First-principles data

PET-OMat-S (machine-learned potential) gives Nb2WCN2 [Amm2] (+1.5% shear strain between [010] and [001]) a lowest zone-centre optic mode frequency (negative when imaginary) of 153.4 cm-1. DD-r²SCANH predicts that LaY2LuO6 (lanthanum yttrium lutetium oxide) [P3m1, trigonal] has a calculated direct gap E_g,dir of 6.701 eV. HSE predicts that CdCuSb2 (cadmium copper antimonide) [Amm2, orthorhombic] (on the lattice of AuCuSb2) has a calculated band gap of 0.00 eV. r²SCAN gives Cu2Tl2Se3S [C2, monoclinic] (at 4 GPa) (remark: without LO-TO splitting) a highest phonon wavenumber at q = 0 (without LO–TO splitting) of 319 cm-1. GGA-PBEsol predicts that B5Bi2As2Sb [R3m, rhombohedral] (+2% biaxial strain in the (0001) plane, other dimensions held) has a lowest zone-centre optic mode frequency (negative when imaginary) of 49.57 cm-1. LDA predicts that SiAsS [P-1] (remark: doubtful: it relaxed to a cell whose proportions differ from the given one's by over 8%; without LO-TO splitting) has a highest phonon wavenumber at q = 0 (without LO–TO splitting) of 535 cm-1. r²SCAN predicts that Rb3AuI2 (rubidium gold iodide) [Immm, orthorhombic] has an E_f of -1.31 eV per atom. GGA-PBEsol gives HfNb3Ru2 [P4/mmm] an atomic volume of 16.7 Å³ per atom. GGA-PBEsol gives kesterite MgCu2SnSe4 (+1.5% shear strain between [110] and [001]) a lowest zone-centre optic mode frequency (negative when imaginary) of 56.05 cm-1. GGA-PBEsol gives intermetallic Ti4Zn3Hg [I4/mmm, tetragonal] a bulk elastic modulus of 120 GPa. optB88-vdW predicts that Fe4SbAs [Imma, orthorhombic] has a net magnetic moment μ of 1.55 μ_B/atom. GGA-PBEsol predicts that CdPbSe2 (cadmium lead selenide) [Pmc21, orthorhombic] has a direction-averaged hole mass m_h (harmonic mean) of 0.553 m₀. r²SCAN gives SrCaN4 (strontium calcium nitride) [C2, monoclinic] a lowest zone-centre optic mode frequency (negative when imaginary) of 142.5 cm-1. G0W0+BSE predicts that Ga2AlN3 (gallium aluminum nitride) [I-4m2, tetragonal] (at 10 GPa) has a n(589 nm) with excitonic effects of 2.231. r²SCAN gives GeSn2 [P3m1, trigonal] (+4.5% uniaxial strain along [0001]) a calculated band gap of 0.00 eV. AM05 predicts that intermetallic Nb3MoRu2 [Cmmm, orthorhombic] (remark: doubtful: it includes the strain energy of another functional's geometry) has an E_f of -0.21 eV per atom. PET-OMAD-S (machine-learned potential) predicts that LiAgAl2Se4 (lithium silver aluminum selenide) [I-42m, tetragonal] (remark: without LO-TO splitting) has a highest phonon wavenumber at q = 0 (without LO–TO splitting) of 403 cm-1. PET-MAD-S 1.6 (machine-learned potential) predicts that MgHgZnSe3 (magnesium mercury zinc selenide) [P3m1, trigonal] has an arithmetic mean of the Voigt and Reuss shear moduli of 18.81 GPa, an isotropic Young's modulus in the Voigt–Reuss–Hill (VRH) scheme of 50.16 GPa, a C11 of 78.20 GPa, a C12 of 37.45 GPa, a C13 of 32.62 GPa and a C33 of 90.03 GPa. r²SCAN gives NbPtAl2 [P4/mmm] (+0.75% uniaxial strain along [001]) a lowest zone-centre optic mode frequency (negative when imaginary) of 96.43 cm-1. GGA-PBEsol gives intermetallic Ti3CuAl2 [P3m1, trigonal] a bulk elastic modulus of 111 GPa. HSE gives Ge3Si5 [R3m, rhombohedral] (-0.8% uniaxial strain along [0001]) an atomic volume of 21.0 Å³ per atom. r²SCAN+rVV10 predicts that VWS2Te2 [P3m1, trigonal] has an E_f of -0.60 eV per atom. QSGW predicts that cassiterite (SnO2) has a calculated direct gap E_g,dir of 4.110 eV. In the lab, it shows a band gap of 3.7 eV (n-type). GGA-PBEsol predicts that Rb2Li2ThO4 (rubidium lithium thorium oxide) [C2/m, monoclinic] (+2.25% biaxial strain in the (010) plane, other dimensions held) has a calculated direct gap E_g,dir of 3.412 eV.